Calculations on Si-site Li in sinoite (Si2ON2) with DD-RSH-CAM (remark: a further charge may be stable) yield a highest thermodynamically stable charge state of 3 e and a minimum stable charge q_min of -3 e. Calculations on the reaction O-H* + WOCl4 → O-WOCl3* + HCl on amorphous Al2O3 film surface with an areal OH density of 7.2/nm² (1.11 nm² supercell, gas pressure 10 Pa) with transition-state theory on r²SCAN+rVV10 (remark: this method missed its lab check on sticking probabilities; a higher saddle may lie on the way; includes a surface proton's move; one patch of a glass that a learned potential made; other bonds change too; the slab has a lower form) yield an Arrhenius activation energy of the reaction from the adsorbed state at 250 °C of 0.28 eV, a log10 A (s⁻¹), reaction from the adsorbed state, 250 °C of 13.3 and a log10 of the forward rate constant from the adsorbed state (s⁻¹) at 250 °C of 10.6. Calculations on a Si dangling bond backed by two C and one N near the nitrided SiO₂/4H-SiC(112̄0) interface (0.6 Å into the 4H-SiC from interface 1, total charge 0, reaction: Si-H + H′2 → Si-H′ + HH′) with r²SCAN+rVV10 + transition-state theory with a kT/h prefactor (remark: one path at one site in one model; an end point may not be fully relaxed; the same calculation in HSE06 missed its lab check) yield a decadic logarithm of the forward rate constant in 1/s, corrected for zero-point energy, at 125 °C of -12.8, a decadic logarithm of the forward rate constant in 1/s, corrected for zero-point energy, at 400 °C of -2.0, a log10 of the ZPE-corrected reverse rate constant in s⁻¹ at 125 °C of -8.5 and a log10 of the ZPE-corrected reverse rate constant in s⁻¹ at 400 °C of 0.5. With r²SCAN+rVV10, we obtain for the reaction Si-O + H2O → Si-OH + H-O of one molecule with one Si-O bond in glassy phosphosilicate network of composition Si32P4O74 with 0.125 P atoms per Si (transition state for attack on a representative 1.62 Å Si–O bond, attacked Si coordinated by 4 O, leaving O by 2 Si at 137° to that bond) (remark: the glass is a bond-switching model) a partial-Hessian imaginary frequency (remaining host atoms fixed) of 878 cm-1, a Si–O distance (attacked atom to leaving atom) of 2.00 Å, a Si–O distance (attacked atom to the molecule's O) of 1.76 Å, a separation of the migrating hydrogen from the molecule-derived oxygen of 1.22 Å and a leaving O–transferred H separation of 1.20 Å. Calculations on a free-standing 0.92 nm thick (111) film of CoSi2 (Fm-3m) (9-atomic-layer slab, both surfaces Si-terminated, unrelaxed spacing of 0.77 Å to the subsurface Co layer, T = 300 K, transport along [10-1]) with PBEsol on rescaled r²SCAN geometries (remark: not checked against measurements) yield a Sharvin conductance per width GSh/W at a Fermi-level offset of -0.2 eV of 12.5 G₀/nm, a Sharvin conductance per width GSh/W at a Fermi-level offset of -0.1 eV of 12.5 G₀/nm, a Sharvin conductance per width GSh/W at a Fermi-level offset of +0.1 eV of 9.80 G₀/nm and a Sharvin conductance per width GSh/W at a Fermi-level offset of +0.2 eV of 7.65 G₀/nm. With transition-state theory on r²SCAN+rVV10, we obtain for the reaction OH* + CF3COOH → O2CCF3* + H2O (surface group's replacement) on OH-covered a-SiO2 with 4.1 OH nm⁻² (slab model with a 1.45 nm² lateral cell) (remark: not checked against measurements; one patch of a glass that a learned potential made) a decadic logarithm of the rate per available site in 1/s, from the gas phase over the barrier, at 1 Torr and 200 °C of -1.9, a decadic logarithm of the rate per available site in 1/s, from the gas phase over the barrier, at 1 Torr and 300 °C of -1.8, a decadic logarithm of the rate per available site in 1/s, from the gas phase over the barrier, at 1 Torr and 400 °C of -1.6, a log₁₀ of the first-order rate constant for reaction from the adsorbed state, in s⁻¹, at 100 °C of -3.0, a log₁₀ of the first-order rate constant for reaction from the adsorbed state, in s⁻¹, at 200 °C of 0.0 and a log₁₀ of the first-order rate constant for reaction from the adsorbed state, in s⁻¹, at 300 °C of 2.0. Calculations on an O atom (bonded to 4 In; 2.91 Å from the defect) at interstitial H (charge -1; as a hydroxyl; nearest metals Zn at 2.2 Å, In at 2.4 Å, In at 2.6 Å, Ga at 2.7 Å and Zn at 3.2 Å) in a-InGaZnO (In:Ga:Zn = 4:1:1) with LAK on r²SCAN geometries (remark: such values missed their lab check; a learned potential made the glass; the structure isn't a minimum in HSE06; metals trap two of the electrons, and in HSE06 such forms are almost never as stable as charge +1; includes a lasting rearrangement of the glass) yield a C_Q(¹⁷O) of -2.01 MHz. Calculations on the reaction Al(C2H5)I2* → AlI2* + C2H5* on Al-terminated Al3Ta(110) with harmonic transition-state theory on r²SCAN+rVV10//rev-vdW-DF2 (remark: the same calculation in rev-vdW-DF2 missed its lab check on barriers) yield a log10 k_fwd (s⁻¹) at 200 °C of 5.3, a log10 k_fwd (s⁻¹) at 300 °C of 6.6, a log10 k_fwd (s⁻¹) at 400 °C of 7.5, a log10 of the reverse rate coefficient in s⁻¹ per surface site at 300 °C, for unit coverages of the reacting species of 10.4 and a base-10 logarithm of the reactive sticking coefficient at 300 °C of 0.0. Calculations on gaseous TiEtCl2 (name: dichloro(ethyl)titanium) with ωB97M-V//ωB97X-D3(BJ) yield a contribution of titanium 3d atomic orbitals to the molecular orbital holding the excess electron in the rearranged anion of 90 %, a contribution of chlorine 3p atomic orbitals to the molecular orbital holding the excess electron in the rearranged anion of 4 %, an added-electron MO fraction not in occupied free-atom subshells, rearranged anion of 5 % and an rms radius of the added electron's orbital after rearrangement of the anion of 1.1 Å. Calculations on an O atom (neighbours Ga at 1.88 Å (which has 3 O), Ga at 1.88 Å (4 O), Zn at 2.09 Å (4 O); 2.52 Å from the defect) at an O vacancy (charge +1; the missing O was bonded to 2 Ga and 2 Zn; nearest metals Ga at 1.8 Å, Zn at 2.0 Å, Zn at 2.3 Å, Ga at 2.4 Å and Ga at 3.6 Å) in melt-quenched amorphous InGaZnO4 (quench rate 3 K/ps) with LAK on r²SCAN geometries (remark: not checked against measurements; a learned potential made the glass; this form is never the stable one in HSE06) yield a ¹⁷O isotropic hyperfine coupling constant of -46.4 MHz, a ¹⁷O hyperfine principal value (smallest in magnitude) of -36.7 MHz, a ¹⁷O hyperfine coupling Ayy (intermediate-magnitude principal value) of -37.0 MHz and a ¹⁷O hyperfine principal value (largest in magnitude) of -65.4 MHz. With RPBE//rev-vdW-DF2, we obtain for the bond scission of adsorbed CH3CHCH2 that gives CH3CCH2* and H* on cobalt (0001) a transition-state energy relative to the adsorbed reactant of 0.68 eV and an energy of the activated complex relative to the reactant in the gas phase of 0.60 eV. With r²SCAN+rVV10, we obtain for polar o-HfO2 with 3.12% of the cations replaced by Ba and 1.56% of the O sites left vacant as compensation (zero stress, one Hf31BaO63 special quasirandom structure (SQS)) a mass density ρ of 10.369 g/cm^3 and an effective polar-mode frequency of 304 cm-1. With ωB97X-D3(BJ), we obtain for gaseous HfO(OH)⁺ (singlet, cation of: hydroxooxohafnium) a smallest hafnium–oxygen internuclear separation (central atom to ligand) of 1.712 Å, a longest Hf–O distance from the central atom to a ligand of 1.880 Å and an O–Hf–O valence angle of 108 deg. Calculations on Zn(C2H5)2* on Ni(111) with detailed balance with unit sticking on optB88-vdW//rev-vdW-DF2 (remark: the same calculation in rev-vdW-DF2 missed its lab check on binding energies; some starts fell apart, so it may be short-lived) yield a log10 of the thermal desorption rate constant k_des in s⁻¹ at 200 °C of 4.1, a log10 of the thermal desorption rate constant k_des in s⁻¹ at 300 °C of 6.3 and a log10 of the thermal desorption rate constant k_des in s⁻¹ at 400 °C of 7.8. Calculations on the removal of one chlorine atom from an isolated TaCl2(OH) molecule to leave TaCl(OH) with B2GP-PLYP-D3(BJ)//ωB97X-D3(BJ) (remark: not checked against measurements; a ground state's spin is unsure) yield a BDE(0 K) of 4.95 eV. Calculations on wurtzite GaN alloyed with Be and Ge at 8.33% and 8.33% of the cation sites, respectively (0 GPa, Ga40Be4Ge4N48 quasirandom supercell, single configuration, one polar domain) with HSE (remark: not checked against measurements) yield an e33 of 0.64 C m⁻², an e31 of -0.38 C m⁻², an e15 of -0.25 C m⁻² and an effective e31 of a clamped film of -0.53 C m⁻². Calculations on an isolated pair of neutral Ca and Cu atoms (lowest electronic state found) with scalar-relativistic r²SCAN yield an E_HOMO at R = 1.1 Å of -2.77 eV, an E_HOMO at R = 1.2 Å of -2.75 eV, an E_HOMO at R = 1.3 Å of -2.70 eV, an E_HOMO at R = 1.4 Å of -2.63 eV, an E_HOMO at R = 1.5 Å of -2.53 eV and an E_HOMO at R = 1.6 Å of -3.07 eV. Calculations on interstitial H (charge -1; 8.5 Å into the Si0.75Ge0.25 from the interface; nearest its centre are H at 0.0 Å, Si at 1.6 Å and Si at 2.4 Å) in a stack of SiO2/strained-Si0.75Ge0.25(110) (in-plane lattice constant of Si) with PBEsol on HSE06 geometries (remark: atoms' shifts narrowly missed their lab check; one small model of the interface) yield a defect-induced initial-state Si 2p core-level shift for one atom 2.9 Å from the defect center of -0.26 eV, a defect-induced initial-state Ge 2p core-level shift for one atom 2.9 Å from the defect center of -0.26 eV, a defect-induced initial-state Ge 2p core-level shift for one atom 4.2 Å from the defect center of -0.57 eV, a defect-induced initial-state Si 2p core-level shift for one atom 4.3 Å from the defect center of -0.23 eV and a defect-induced initial-state Si 2p binding-energy shift averaged over 4 atoms 4.4 Å from the defect center of -0.24 eV. Calculations on the reaction In(CH3)3(g) + H* → In(CH3)2* + CH4(g) (exchange with a surface group; the molecule's C atom bonds to the surface group's H atom, and the rest of the molecule stays on the surface) at a surface P atom on H-capped InP(001)-2×2 (1 H/dimer, cell area 1.39 nm²) with HSE06-D3(BJ)//r²SCAN+rVV10 (remark: not checked against measurements) yield a binding energy before reaction (negative if bound) of -1.16 eV, an overall reaction energy, from separated reactants to separated products of -1.84 eV and an energy of the adsorbed products relative to the separated reactants, before desorption of -1.43 eV. Calculations on a 4-layer stack of H-MoTe2 in AbA BcB CbC BaB stacking (registry given bottom first, anions in caps) with DFT-LDA (remark: not checked against measurements; the LDA lacks long-range dispersion) yield an Eb per interface of 14.27 meV/Å². With harmonic transition-state theory on RPBE//rev-vdW-DF2, we obtain for the reaction C2H2* → CHC* + H* on Al/Ni-terminated NiAl(110) precovered with 3.2 I per nm² (0.94 nm² cell) (remark: the barrier may be too high, as the path starts above the reactants' lowest state) a log10 k_fwd (s⁻¹) at 200 °C of -3.1, a log10 k_fwd (s⁻¹) at 300 °C of -0.2, a log10 k_fwd (s⁻¹) at 400 °C of 1.9 and a log10 of the reverse rate coefficient in s⁻¹ per surface site at 300 °C, for unit coverages of the reacting species of 4.2. Calculations on an F atom (bonded to Ti of the surface; one of 2 alike) of reacted F2 (split into 2 × F (on Ti)) on bare, unpassivated (100) TiN (surface coverage 0.86 nm⁻²) with r²SCAN+rVV10 (remark: other products may be lower) yield a r(F_ads–Ti_surf) of 1.80 Å and a height z (z = 0 at the top heavy atom of the adsorbate-free surface) of 2.0 Å. Calculations on the band of the C-H stretch of CH3 bonded to N (the higher in wavenumber of 2 such; 2 modes per cell) at the reacting site after the step N-H* + SiMe3(NMe2) → N-SiMe2(NMe2)* + CH4 on β-Si3N4(0001) (NH2: 6.0 nm⁻², NH: 6.0 nm⁻²) (computational cell 1.5 nm² in area) with r²SCAN+rVV10 (remark: the product may have lower forms) yield an average interatomic distance in the bonds that stretch of 1.099 Å and a Cartesian interatomic force constant along the bond of 28.0 eV/Å². With r²SCAN+rVV10, we obtain for a freestanding (010)-oriented antipolar Pbca ZrO2 thin film with a thickness of 8 cation layers (indices based on a 10.1 × 5.3 × 5.1 Å unit cell, bare surfaces) (remark: not checked against measurements) a mean bond length of surface oxygen with 2 cation neighbours of 1.96 Å, a mean Bader charge qB of μ_2-O at the surface of -1.21 e, a mean bond length of surface oxygen with 3 cation neighbours of 2.10 Å, a mean Bader charge qB of μ_3-O at the surface of -1.33 e, a mean bond length of surface oxygen with 4 cation neighbours of 2.26 Å and a mean Bader charge qB of μ_4-O at the surface of -1.38 e. Calculations on the reaction MoOCl4 → MoOCl3* + Cl* at a full inhibitor layer of butanal (bound by butanal → C4H7O* + ½ H2; 5.9 per nm²) on Mo(110) (clean surface) (1.54 nm² of surface per supercell) with r²SCAN+rVV10 (remark: not checked against measurements; an unconfirmed saddle; the inhibitors move aside, over an unknown barrier) yield an energy of the transition state with respect to the separated reactants of -0.15 eV. Calculations on the 180° domain wall on (100) in polar orthorhombic (Pca21) Hf0.5Zr0.5O2 (with the tetragonal pattern kept and the polar layers in register, cations ordered in planes that alternate along c, at +1% biaxial strain across the polar axis) with LDA on r²SCAN+rVV10 geometries (remark: not checked against measurements; the cell's two walls differ) yield a wall energy of 230.6 mJ/m² and an areal energy barrier for the whole domain wall to move by one step, oxygen not leaving its cation tetrahedron of 121.3 mJ/m². With PBE0-D3(BJ) on r²SCAN+rVV10 geometries, we obtain for one NO molecule in amorphous silicon oxyfluoride (SiOF) whose F atomic fraction is 7% (represented by Si36F8O68) (site of lowest insertion energy in one supercell, nearest atom of the unperturbed glass 3.01 Å from its center, tightest contact N–F 2.92 Å) (remark: not checked against measurements; the glass is a bond-switching model; the search can miss sites where the gas takes an electron or reacts) an energy of solution from the gas phase (negative if energetically favourable) of -0.21 eV. Calculations on an O vacancy near the interface of orthorhombic Hf0.5Zr0.5O2(100) on amorphous SiO2 (3.0 Å into the orthorhombic Hf0.5Zr0.5O2 from interface 1, at a site bonded to 2 Hf + 2 Zr, Fermi level at the VBM of orthorhombic Hf0.5Zr0.5O2, against O2 molecules) with r²SCAN (remark: one site in one model; not checked against measurements) yield a formation energy of the +1 charge state of 3.13 eV, a formation energy of the 0 charge state of 6.54 eV, a formation energy of the -1 charge state of 10.77 eV and a formation energy of the -2 charge state of 15.09 eV. With CCSD(T)//ωB97X-D3(BJ), we obtain for gaseous SbCl2(OMe) (name: dichloro(methoxo)antimony) (remark: not checked against measurements) a vertical ionization energy of 10.54 eV, an adiabatic ionization energy (AIE) of 10.03 eV, an EA_ad of 1.40 eV and an anion vertical electron detachment energy (VEDE) of 3.18 eV. With PBE0-D3(BJ) on r²SCAN+rVV10 geometries, we obtain for the reaction Si-N + H2O → Si-OH + H-N of one molecule with one Si-N bond in glassy Hf2Si2O5N2 (at one 1.69 Å bond picked as typical, with the attacked Si bonded to 3 O and 1 N, and the leaving N to 2 Si and 1 Hf at angles of 121° and 139° to the bond) (remark: a learned potential made the glass) a computed HOMO–LUMO gap at Γ of the initial molecule-free cell of 5.32 eV and a computed band gap Eg of the simulation cell (Γ point, pre-reactive complex) of 5.27 eV. With r²SCAN, we obtain for an O atom (bonded to 3 In; 1.91 Å from the defect) at interstitial H (charge +1; as a hydroxyl; nearest metals In at 2.9 Å, In at 2.9 Å, In at 2.9 Å, In at 3.1 Å and In at 3.1 Å) in non-crystalline In2O3 (remark: not checked against measurements; a learned potential made the glass; without the cell's charged background, about 0.2 eV higher per unit of positive charge; with the core hole its sign may differ) an initial-state O 1s core-level binding energy shift relative to the O average in the defect-free film of 0.22 eV and an initial-state contribution to the O 1s binding energy shift, referenced to the same atom with no defect present of 0.33 eV. Calculations on the reaction NH* → H* + N* on Si-terminated tetragonal MoSi2(112) with harmonic transition-state theory on optB88-vdW//rev-vdW-DF2 (remark: the same calculation in rev-vdW-DF2 missed its lab check on barriers; the surface itself rearranges) yield a log10 of the reverse rate coefficient in s⁻¹ per surface site at 300 °C, for unit coverages of the reacting species of 1.3.